Computed values

## B₆O(101̄1) (R3̄m)/Cr₂O₃(101̄1) (R3̄c), fit 2
r2SCAN+rVV10 results
work of interfacial separation: 3.49 J m-2
closest atomic contact across the interface: 1.45 Å
interface dipole: 1.55 eV